First-principles data

- isolated neutral N–Nb atom pair, lowest-energy spin-unrestricted solution found: scalar-relativistic CCSD(T) (remark: unlike r2SCAN's) N$_α$ − N$_β$ at R = 0.9 Å 2, N$_α$ − N$_β$ at R = 1 Å 2
- an isolated pair of neutral O and Hf atoms, lowest electronic state found, spin-unrestricted: scalar-relativistic ωB97M-V (remark: unlike r2SCAN's) N$_α$ − N$_β$ at R = 0.4 Å 0.00, N$_α$ − N$_β$ at R = 0.6 Å 2, N$_α$ − N$_β$ at R = 0.7 Å 2, N$_α$ − N$_β$ at R = 0.8 Å 2, N$_α$ − N$_β$ at R = 1 Å 0.00
- an isolated pair of neutral Mg and As atoms, lowest electronic state found, spin-unrestricted: scalar-relativistic r2SCAN N$_α$ − N$_β$ at R = 1.1 Å 1, N$_α$ − N$_β$ at R = 1.2 Å 1, N$_α$ − N$_β$ at R = 1.3 Å 1, N$_α$ − N$_β$ at R = 1.4 Å 1, N$_α$ − N$_β$ at R = 1.5 Å 1, N$_α$ − N$_β$ at R = 1.6 Å 1
- an isolated pair of neutral Cr and Lu atoms, lowest electronic state found, spin-unrestricted: scalar-relativistic Hartree-Fock (remark: unlike r2SCAN's) N$_α$ − N$_β$ at R = 2.4 Å 7
- isolated neutral N–Mn atom pair, lowest-energy spin-unrestricted solution found: scalar-relativistic PBE0 (remark: unlike r2SCAN's) N$_α$ − N$_β$ at R = 0.5 Å 0.00
- isolated neutral Pd–Pt atom pair, lowest-energy spin-unrestricted solution found: scalar-relativistic r2SCAN N$_α$ − N$_β$ at R = 1.3 Å 4, N$_α$ − N$_β$ at R = 1.4 Å 2, N$_α$ − N$_β$ at R = 1.5 Å 2, N$_α$ − N$_β$ at R = 1.6 Å 2, N$_α$ − N$_β$ at R = 1.8 Å 2, N$_α$ − N$_β$ at R = 2 Å 2
- isolated neutral Be–Ar atom pair, lowest-energy spin-unrestricted solution found: scalar-relativistic ωB97M-V (remark: unlike r2SCAN's) N$_α$ − N$_β$ at R = 0.7 Å 0.00
- isolated neutral S–Ar atom pair, lowest-energy spin-unrestricted solution found: scalar-relativistic r2SCAN N$_α$ − N$_β$ at R = 0.15 Å 2, N$_α$ − N$_β$ at R = 0.2 Å 2, N$_α$ − N$_β$ at R = 0.25 Å 2, N$_α$ − N$_β$ at R = 0.3 Å 2, N$_α$ − N$_β$ at R = 0.35 Å 0.00, N$_α$ − N$_β$ at R = 0.4 Å 0.00
- isolated neutral S–As atom pair, lowest-energy spin-unrestricted solution found: scalar-relativistic r2SCAN N$_α$ − N$_β$ at R = 0.5 Å 3, N$_α$ − N$_β$ at R = 0.6 Å 3, N$_α$ − N$_β$ at R = 0.7 Å 1, N$_α$ − N$_β$ at R = 0.8 Å 1, N$_α$ − N$_β$ at R = 0.9 Å 1, N$_α$ − N$_β$ at R = 1 Å 1
- an isolated pair of neutral Ca and La atoms, lowest electronic state found, spin-unrestricted: scalar-relativistic MP2 (remark: less sure, as one determinant describes the pair poorly; unlike r2SCAN's) N$_α$ − N$_β$ at R = 2.2 Å 1, N$_α$ − N$_β$ at R = 2.4 Å 1
- isolated neutral Li–Lu atom pair, lowest-energy spin-unrestricted solution found: scalar-relativistic CCSD(T) (remark: unlike r2SCAN's) N$_α$ − N$_β$ at R = 0.125 Å 4, N$_α$ − N$_β$ at R = 0.35 Å 2
- isolated neutral Mn–Zn atom pair, lowest-energy spin-unrestricted solution found: scalar-relativistic r2SCAN N$_α$ − N$_β$ at R = 0.25 Å 1, N$_α$ − N$_β$ at R = 0.3 Å 1, N$_α$ − N$_β$ at R = 0.35 Å 1, N$_α$ − N$_β$ at R = 0.4 Å 1, N$_α$ − N$_β$ at R = 0.45 Å 1, N$_α$ − N$_β$ at R = 0.5 Å 1
- an isolated pair of neutral Cl and Ta atoms, lowest electronic state found, spin-unrestricted: scalar-relativistic CCSD(T) (remark: less sure, as one determinant describes the pair poorly; unlike r2SCAN's) N$_α$ − N$_β$ at R = 1.8 Å 2, N$_α$ − N$_β$ at R = 2 Å 2
- isolated neutral Rb–Ag atom pair, lowest-energy spin-unrestricted solution found: scalar-relativistic Hartree-Fock (remark: unlike r2SCAN's) N$_α$ − N$_β$ at R = 0.5 Å 4
- isolated neutral Se–Te atom pair, lowest-energy spin-unrestricted solution found: scalar-relativistic r2SCAN N$_α$ − N$_β$ at R = 1.5 Å 2, N$_α$ − N$_β$ at R = 1.6 Å 2, N$_α$ − N$_β$ at R = 1.8 Å 2, N$_α$ − N$_β$ at R = 2 Å 2, N$_α$ − N$_β$ at R = 2.2 Å 2
- isolated neutral Ca–Sb atom pair, lowest-energy spin-unrestricted solution found: scalar-relativistic CCSD(T) (remark: unlike r2SCAN's) N$_α$ − N$_β$ at R = 0.25 Å 3
- isolated Ru⁰–Ru⁰ atom pair, lowest-energy spin-unrestricted solution found: scalar-relativistic LDA (remark: unlike r2SCAN's) N$_α$ − N$_β$ at R = 0.35 Å 2, N$_α$ − N$_β$ at R = 0.7 Å 4, N$_α$ − N$_β$ at R = 1.2 Å 0.00
- isolated neutral Mg–In atom pair, lowest-energy spin-unrestricted solution found: scalar-relativistic Hartree-Fock (remark: unlike r2SCAN's) N$_α$ − N$_β$ at R = 2 Å 3
- an isolated pair of neutral Al and La atoms, lowest electronic state found, spin-unrestricted: scalar-relativistic r2SCAN N$_α$ − N$_β$ at R = 0.3 Å 4, N$_α$ − N$_β$ at R = 0.35 Å 2, N$_α$ − N$_β$ at R = 0.4 Å 2, N$_α$ − N$_β$ at R = 0.45 Å 2, N$_α$ − N$_β$ at R = 0.5 Å 2, N$_α$ − N$_β$ at R = 0.6 Å 2
- an isolated pair of neutral Se and Zr atoms, lowest electronic state found, spin-unrestricted: scalar-relativistic CCSD(T) (remark: less sure, as one determinant describes the pair poorly; unlike r2SCAN's) N$_α$ − N$_β$ at R = 1.2 Å 2
- an isolated pair of neutral Zn and Tc atoms, lowest electronic state found, spin-unrestricted: scalar-relativistic r2SCAN N$_α$ − N$_β$ at R = 0.3 Å 1, N$_α$ − N$_β$ at R = 0.35 Å 1, N$_α$ − N$_β$ at R = 0.4 Å 1, N$_α$ − N$_β$ at R = 0.45 Å 1, N$_α$ − N$_β$ at R = 0.5 Å 1, N$_α$ − N$_β$ at R = 0.6 Å 1
- isolated neutral Na–Al atom pair, lowest-energy spin-unrestricted solution found: scalar-relativistic r2SCAN N$_α$ − N$_β$ at R = 0.1 Å 0.00, N$_α$ − N$_β$ at R = 0.125 Å 0.00, N$_α$ − N$_β$ at R = 0.15 Å 0.00, N$_α$ − N$_β$ at R = 0.2 Å 0.00, N$_α$ − N$_β$ at R = 0.25 Å 0.00, N$_α$ − N$_β$ at R = 0.3 Å 0.00
- isolated neutral N–Sr atom pair, lowest-energy spin-unrestricted solution found: scalar-relativistic r2SCAN N$_α$ − N$_β$ at R = 0.15 Å 3, N$_α$ − N$_β$ at R = 0.2 Å 3, N$_α$ − N$_β$ at R = 0.25 Å 3, N$_α$ − N$_β$ at R = 0.3 Å 1, N$_α$ − N$_β$ at R = 0.35 Å 1, N$_α$ − N$_β$ at R = 0.4 Å 1
- an isolated pair of neutral Fe atoms, lowest electronic state found, spin-unrestricted: scalar-relativistic r2SCAN N$_α$ − N$_β$ at R = 0.25 Å 2, N$_α$ − N$_β$ at R = 0.3 Å 2, N$_α$ − N$_β$ at R = 0.35 Å 2, N$_α$ − N$_β$ at R = 0.4 Å 2, N$_α$ − N$_β$ at R = 0.45 Å 0.00, N$_α$ − N$_β$ at R = 0.5 Å 0.00